Simulation summary

Within r2SCAN meta-GGA, Sr4GeBi (C2/c) is found to have an orbital-resolved DOS at EF for Sr 4d (eV⁻¹ per Sr atom) of 0.21, an orbital-resolved DOS at EF for Ge 4s (eV⁻¹ per Ge atom) of 0.007, an orbital-resolved DOS at EF for Ge 4p (eV⁻¹ per Ge atom) of 0.19, an orbital-resolved DOS at EF for Bi 6s (eV⁻¹ per Bi atom) of 0.007 and an orbital-resolved DOS at EF for Bi 6p (eV⁻¹ per Bi atom) of 0.078.
tetragonal Rh₄Fe₃ (I4/mmm, no. 139) was studied in r2SCAN meta-GGA, where its orbital-resolved DOS at EF for Fe 3d (eV⁻¹ per Fe atom) equals 0.30 and its orbital-resolved DOS at EF for Rh 4d (eV⁻¹ per Rh atom) equals 0.52.
Within r2SCAN meta-GGA, orthorhombic Sn₂IrLa (Cmcm, no. 63) is found to have an orbital-resolved DOS at EF for La 5d (eV⁻¹ per La atom) of 0.53, an orbital-resolved DOS at EF for La 4f (eV⁻¹ per La atom) of 0.089, an orbital-resolved DOS at EF for Ir 5d (eV⁻¹ per Ir atom) of 0.42, an orbital-resolved DOS at EF for Sn 5s (eV⁻¹ per Sn atom) of 0.044 and an orbital-resolved DOS at EF for Sn 5p (eV⁻¹ per Sn atom) of 0.26.
Within r2SCAN meta-GGA, tetragonal Ga₂IrTi₅ (I4/mmm, no. 139) is found to have an orbital-resolved DOS at EF for Ti 3d (eV⁻¹ per Ti atom) of 0.70, an orbital-resolved DOS at EF for Ir 5d (eV⁻¹ per Ir atom) of 0.16, an orbital-resolved DOS at EF for Ga 4s (eV⁻¹ per Ga atom) of 0.009 and an orbital-resolved DOS at EF for Ga 4p (eV⁻¹ per Ga atom) of 0.15.
tetragonal ZnNiZr₂ (P4/mmm, no. 123) was studied in r2SCAN meta-GGA, where its orbital-resolved DOS at EF for Zr 4d (eV⁻¹ per Zr atom) equals 0.78, its orbital-resolved DOS at EF for Ni 3d (eV⁻¹ per Ni atom) equals 0.54 and its orbital-resolved DOS at EF for Zn 3d (eV⁻¹ per Zn atom) equals 0.008.
Within r2SCAN meta-GGA, SrIr2Al2 (P4/nmm) is found to have an orbital-resolved DOS at EF for Sr 4d (eV⁻¹ per Sr atom) of 0.21, an orbital-resolved DOS at EF for Ir 5d (eV⁻¹ per Ir atom) of 0.29 and an orbital-resolved DOS at EF for Al 3p (eV⁻¹ per Al atom) of 0.31.
Within r2SCAN meta-GGA, rhombohedral Co₁₀Mn₄CrSi₅ (R3̄m, no. 166) is found to have an orbital-resolved DOS at EF for Cr 3d (eV⁻¹ per Cr atom) of 0.82, an orbital-resolved DOS at EF for Mn 3d (eV⁻¹ per Mn atom) of 0.30, an orbital-resolved DOS at EF for Co 3d (eV⁻¹ per Co atom) of 0.21 and an orbital-resolved DOS at EF for Si 3p (eV⁻¹ per Si atom) of 0.14.
Within r2SCAN meta-GGA, orthorhombic Zn₄RhNiLa₂ (Amm2, no. 38) is found to have an orbital-resolved DOS at EF for La 5d (eV⁻¹ per La atom) of 0.71, an orbital-resolved DOS at EF for La 4f (eV⁻¹ per La atom) of 0.11, an orbital-resolved DOS at EF for Ni 3d (eV⁻¹ per Ni atom) of 0.34, an orbital-resolved DOS at EF for Rh 4d (eV⁻¹ per Rh atom) of 0.31 and an orbital-resolved DOS at EF for Zn 3d (eV⁻¹ per Zn atom) of 0.009.
Within r2SCAN meta-GGA, hexagonal Ti₁₅Si₉C (P6₃mc, no. 186) is found to have an orbital-resolved DOS at EF for Ti 3d (eV⁻¹ per Ti atom) of 0.86, an orbital-resolved DOS at EF for Si 3p (eV⁻¹ per Si atom) of 0.078 and an orbital-resolved DOS at EF for C 2p (eV⁻¹ per C atom) of 0.067.
trigonal GaInTe (P3m1, no. 156) was studied in r2SCAN+rVV10, where its orbital-resolved DOS at EF for In 5s (eV⁻¹ per In atom) equals 0.088, its orbital-resolved DOS at EF for In 5p (eV⁻¹ per In atom) equals 0.27, its orbital-resolved DOS at EF for Ga 4s (eV⁻¹ per Ga atom) equals 0.11, its orbital-resolved DOS at EF for Ga 4p (eV⁻¹ per Ga atom) equals 0.21, its orbital-resolved DOS at EF for Te 5s (eV⁻¹ per Te atom) equals 0.038 and its orbital-resolved DOS at EF for Te 5p (eV⁻¹ per Te atom) equals 0.14.
orthorhombic AlCuNi (Pnma, no. 62) was studied in r2SCAN meta-GGA, where its orbital-resolved DOS at EF for Ni 3d (eV⁻¹ per Ni atom) equals 0.42, its orbital-resolved DOS at EF for Cu 3d (eV⁻¹ per Cu atom) equals 0.083 and its orbital-resolved DOS at EF for Al 3p (eV⁻¹ per Al atom) equals 0.27.
tetragonal MnCu₂AgS₄ (I4̄2m, no. 121) was studied in r2SCAN meta-GGA, where its orbital-resolved DOS at EF for Ag 4d (eV⁻¹ per Ag atom) equals 0.17, its orbital-resolved DOS at EF for Cu 3d (eV⁻¹ per Cu atom) equals 0.47, its orbital-resolved DOS at EF for Mn 3d (eV⁻¹ per Mn atom) equals 0.50 and its orbital-resolved DOS at EF for S 3p (eV⁻¹ per S atom) equals 0.49.
CaRuSn (P4/nmm) was studied in r2SCAN meta-GGA, where its orbital-resolved DOS at EF for Ca 3d (eV⁻¹ per Ca atom) equals 0.12, its orbital-resolved DOS at EF for Ru 4d (eV⁻¹ per Ru atom) equals 0.42, its orbital-resolved DOS at EF for Sn 5s (eV⁻¹ per Sn atom) equals 0.019 and its orbital-resolved DOS at EF for Sn 5p (eV⁻¹ per Sn atom) equals 0.27.
Within r2SCAN meta-GGA, monoclinic AuY₃Ge₃ (C2/m, no. 12) is found to have an orbital-resolved DOS at EF for Y 4d (eV⁻¹ per Y atom) of 0.47, an orbital-resolved DOS at EF for Au 5d (eV⁻¹ per Au atom) of 0.064, an orbital-resolved DOS at EF for Ge 4s (eV⁻¹ per Ge atom) of 0.014 and an orbital-resolved DOS at EF for Ge 4p (eV⁻¹ per Ge atom) of 0.16.
monoclinic InPt₂RhBa₈ (P2/m, no. 10) was studied in r2SCAN meta-GGA, where its orbital-resolved DOS at EF for Ba 5d (eV⁻¹ per Ba atom) equals 0.53, its orbital-resolved DOS at EF for Rh 4d (eV⁻¹ per Rh atom) equals 0.096, its orbital-resolved DOS at EF for Pt 5d (eV⁻¹ per Pt atom) equals 0.047, its orbital-resolved DOS at EF for In 5s (eV⁻¹ per In atom) equals 0.027 and its orbital-resolved DOS at EF for In 5p (eV⁻¹ per In atom) equals 1.10.
Within r2SCAN meta-GGA, trigonal SnGa₆In₂ (P3̄m1, no. 164) is found to have an orbital-resolved DOS at EF for In 5s (eV⁻¹ per In atom) of 0.12, an orbital-resolved DOS at EF for In 5p (eV⁻¹ per In atom) of 0.19, an orbital-resolved DOS at EF for Ga 4s (eV⁻¹ per Ga atom) of 0.080, an orbital-resolved DOS at EF for Ga 4p (eV⁻¹ per Ga atom) of 0.27, an orbital-resolved DOS at EF for Sn 5s (eV⁻¹ per Sn atom) of 0.050 and an orbital-resolved DOS at EF for Sn 5p (eV⁻¹ per Sn atom) of 0.28.